Simulation summary

amorphous In-Ga oxide (In:Ga = 1:1), O atom (neighbours Ga at 1.84 Å (which has 4 O), Ga at 1.88 Å (3 O), In at 2.17 Å (6 O); 2.49 Å from the defect) at an O vacancy (charge 0; the missing O was bonded to 1 In and 2 Ga; nearest metals Ga at 1.5 Å, In at 1.6 Å, Ga at 2.6 Å, Ga at 3.3 Å and In at 3.4 Å), 1 eV broadening, energy scale calibrated to ZnO's measured peak | r2SCAN with half a core hole (remark: such values missed their lab check; a learned potential made the glass) | onset of the O K-edge absorption (where the cross-section reaches 0.25 Mb) 532.16 eV | centroid of the O K-edge absorption (over 528 to 548 eV) 539.12 eV | peak energy of the O K-edge absorption (1st of 2 peaks) 535.1 eV | peak energy of the O K-edge absorption (2nd of 2 peaks) 539.1 eV